Computed values

K4Al3Si3O12Cl sodalite by r2SCAN → strongest IR peak position 999 1/cm, highest infrared intensity among the vibrational modes 5401 km/mol, total IR intensity 13343 km/mol, maximum polar-mode LO frequency ωLO 1086 1/cm
Ag1 Cd1 Cu1 S4 Si1 (I-4, #82) by r2SCAN → strongest IR peak position 476 1/cm, highest infrared intensity among the vibrational modes 1248 km/mol, total IR intensity 2470 km/mol, maximum polar-mode LO frequency ωLO 523 1/cm
Al2 S1 Si1 (I-42d, #122) by r2SCAN → strongest IR peak position 409 1/cm, highest infrared intensity among the vibrational modes 431 km/mol, total IR intensity 2021 km/mol, maximum polar-mode LO frequency ωLO 501 1/cm
strontium iron niobate (P2_1/c, #14) by r²SCAN+U and HSE06 → strongest IR peak position 213 1/cm, highest infrared intensity among the vibrational modes 2675 km/mol, total IR intensity 14616 km/mol, maximum polar-mode LO frequency ωLO 761 1/cm
Al1 Bi1 Ni2 Zr2 (I-42d, #122) by r2SCAN → strongest IR peak position 236 1/cm, highest infrared intensity among the vibrational modes 466 km/mol, total IR intensity 1959 km/mol, maximum polar-mode LO frequency ωLO 310 1/cm
Ga3 In2 P3 S3 (Pmm2, #25) by r2SCAN → strongest IR peak position 319 1/cm, highest infrared intensity among the vibrational modes 676 km/mol, total IR intensity 3613 km/mol, maximum polar-mode LO frequency ωLO 395 1/cm
Co1 Mg14 Mn1 O16 (P4/mmm, #123) by r²SCAN+U and HSE06 → strongest IR peak position 390 1/cm, highest infrared intensity among the vibrational modes 8503 km/mol, total IR intensity 19327 km/mol, maximum polar-mode LO frequency ωLO 705 1/cm
Sr2AlWO6 (I4/mmm) by r²SCAN+U and HSE06 → strongest IR peak position 284 1/cm, highest infrared intensity among the vibrational modes 1780 km/mol, total IR intensity 10515 km/mol, maximum polar-mode LO frequency ωLO 831 1/cm
Ca2 Cu3 O5 (Cmmm, #65) by r²SCAN and HSE06 → strongest IR peak position 581 1/cm, highest infrared intensity among the vibrational modes 1129 km/mol, total IR intensity 5921 km/mol, maximum polar-mode LO frequency ωLO 712 1/cm
S1 Se1 Zr1 (P3m1, #156) by r²SCAN+rVV10 and r²SCAN → strongest IR peak position 123 1/cm, highest infrared intensity among the vibrational modes 1311 km/mol, total IR intensity 2168 km/mol, maximum polar-mode LO frequency ωLO 326 1/cm
aluminum trifluoride (P4/nmm, #129) by r2SCAN → strongest IR peak position 316 1/cm, highest infrared intensity among the vibrational modes 267 km/mol, total IR intensity 1464 km/mol, maximum polar-mode LO frequency ωLO 822 1/cm
Fe1 La1 O6 Sn1 Zn1 (Pc, #7) by r²SCAN+U and HSE06 → strongest IR peak position 371 1/cm, highest infrared intensity among the vibrational modes 1078 km/mol, total IR intensity 8802 km/mol, maximum polar-mode LO frequency ωLO 763 1/cm
Ba2 Mo1 O5 (Pna2_1, #33) by r2SCAN → strongest IR peak position 576 1/cm, highest infrared intensity among the vibrational modes 1115 km/mol, total IR intensity 7770 km/mol, maximum polar-mode LO frequency ωLO 833 1/cm
Cu1 Fe1 La2 O6 (P2_1/c, #14) by r²SCAN+U and HSE06 → strongest IR peak position 314 1/cm, highest infrared intensity among the vibrational modes 1538 km/mol, total IR intensity 10665 km/mol, maximum polar-mode LO frequency ωLO 626 1/cm
lithium bitartrate (P2_1, #4) by r²SCAN+rVV10 and r²SCAN → strongest IR peak position 2837 1/cm, highest infrared intensity among the vibrational modes 3056 km/mol, total IR intensity 11376 km/mol, maximum polar-mode LO frequency ωLO 3463 1/cm
monoclinic Ba2BiTaO6 by r2SCAN → strongest IR peak position 87 1/cm, highest infrared intensity among the vibrational modes 2324 km/mol, total IR intensity 16123 km/mol, maximum polar-mode LO frequency ωLO 642 1/cm
Ba1 F2 O7 Si2 Y2 (P-1, #2) by r2SCAN → strongest IR peak position 874 1/cm, highest infrared intensity among the vibrational modes 1073 km/mol, total IR intensity 9062 km/mol, maximum polar-mode LO frequency ωLO 1080 1/cm
Nb2 Se9 (P-1, #2) by r²SCAN+rVV10 and r²SCAN → strongest IR peak position 74 1/cm, highest infrared intensity among the vibrational modes 152 km/mol, total IR intensity 554 km/mol, maximum polar-mode LO frequency ωLO 326 1/cm
Ba2 Bi2 S1 Sr2 (I4/mmm, #139) by r²SCAN+rVV10 and r²SCAN → strongest IR peak position 327 1/cm, highest infrared intensity among the vibrational modes 688 km/mol, total IR intensity 1905 km/mol, maximum polar-mode LO frequency ωLO 338 1/cm
glaserite-type rubidium lutetium double phosphate by r2SCAN → strongest IR peak position 974 1/cm, highest infrared intensity among the vibrational modes 5028 km/mol, total IR intensity 9177 km/mol, maximum polar-mode LO frequency ωLO 1162 1/cm
Ag2 S2 Sn1 Te1 (Imm2, #44) by r²SCAN+rVV10 and r²SCAN → strongest IR peak position 351 1/cm, highest infrared intensity among the vibrational modes 311 km/mol, total IR intensity 1141 km/mol, maximum polar-mode LO frequency ωLO 368 1/cm
As2 B1 K3 (C2/c, #15) by r²SCAN+rVV10 and r²SCAN → strongest IR peak position 996 1/cm, highest infrared intensity among the vibrational modes 1413 km/mol, total IR intensity 1955 km/mol, maximum polar-mode LO frequency ωLO 1029 1/cm
Lu2GeO5 (C2/c) by r2SCAN → strongest IR peak position 549 1/cm, highest infrared intensity among the vibrational modes 671 km/mol, total IR intensity 5416 km/mol, maximum polar-mode LO frequency ωLO 863 1/cm
half-Heusler DyNiSb by r2SCAN → strongest IR peak position 174 1/cm, highest infrared intensity among the vibrational modes 331 km/mol, total IR intensity 335 km/mol, maximum polar-mode LO frequency ωLO 189 1/cm